Calculated properties

* I-42m Cu2HgGeS4(110) on I4/mmm Rb2CaH4(001): r2SCAN+rVV10 with HSE06 band edges valence-band offset (Cu2HgGeS4 minus Rb2CaH4) 1.01 eV, conduction-band offset (Cu2HgGeS4 minus Rb2CaH4) -2.34 eV
* Pb(111) deposited on MgO(100): r2SCAN+rVV10 with HSE06 band edges (remark: this method failed a lab check: a barrier's change between two metals on one substrate) n-type Schottky barrier height 3.38 eV, p-type Schottky barrier height 3.31 eV
* Ti3P [I-4], (112) surface: r2SCAN meta-GGA γ_surf 2.21 J m-2
* CaCl2(010)/SrHCl(001) interface: r2SCAN+rVV10 ideal work of separation 0.445 J m-2, minimum interfacial distance 2.83 Å, interface dipole Δ 0.759 eV
* CrO2(100)/tetragonal GeO2(100) interface: r2SCAN+rVV10 (remark: this method failed a lab check: work of separation) ideal work of separation 2.92 J m-2
* K2SnCl6(110)/Mg2Sn(110): r2SCAN+rVV10 with HSE06 band edges valence-band offset (K2SnCl6 minus Mg2Sn) -4.01 eV, conduction-band offset (K2SnCl6 minus Mg2Sn) -0.358 eV
* Xe(110)/Ag2O3(010) interface: r2SCAN+rVV10 ideal work of separation 0.245 J m-2, minimum interfacial distance 2.92 Å, interface dipole Δ -0.760 eV
* Tm2O2S(0001)/Ag3PS4(010): r2SCAN+rVV10 with HSE06 band edges (remark: 4f levels left out) valence-band offset (Tm2O2S minus Ag3PS4) -0.407 eV, conduction-band offset (Tm2O2S minus Ag3PS4) 1.43 eV
* TaNiB [P-62m]: r2SCAN meta-GGA shear elastic modulus 148 GPa, Young's modulus E 379 GPa
* TiNBr/InSe bilayer: r2SCAN+rVV10 with HSE06 band edges conduction-band offset (TiNBr minus InSe) -1.26 eV
* copper containing dissolved strontium at 750 kelvin: r2SCAN meta-GGA free energy change per solute atom on segregation from the bulk to grain boundaries -1.95 eV, segregation energy at the most favorable site -2.33 eV, solute misfit volume 20.6 Å3
* LiI(110)/SrS2(112), lattice match 2: r2SCAN+rVV10 with HSE06 band edges valence-band offset (LiI minus SrS2) -1.36 eV, conduction-band offset (LiI minus SrS2) 1.23 eV
* Mo(110)/ML SnO: r2SCAN+rVV10 with HSE06 band edges (remark: this method failed a lab check: a barrier's change between two contacts, against spectra) n-type Schottky barrier height 1.78 eV, p-type Schottky barrier height 2.21 eV
* P213 PtAl(100) on Fm-3m K2Te(111): r2SCAN+rVV10 with HSE06 band edges (remark: this method failed a lab check: a barrier's change between two metals on one substrate) n-type Schottky barrier height 0.700 eV, p-type Schottky barrier height 2.08 eV
* LaB6(111)/Pd3Sn(111) interface: r2SCAN+rVV10 ideal work of separation 2.76 J m-2, minimum interfacial distance 2.31 Å, contact potential difference Φ(LaB6) − Φ(Pd3Sn) -0.678 eV
* cubic CdSe(110)/MnO2(110): r2SCAN+rVV10 with HSE06 band edges valence-band offset (CdSe minus MnO2) 1.06 eV, conduction-band offset (CdSe minus MnO2) 0.678 eV